First-principles data

Task: estimate the SevenNet-0 (machine-learned potential) result for AgV2O6 (P-1) (remark: without LO-TO splitting).
Answer: highest Γ-point phonon frequency 830 cm-1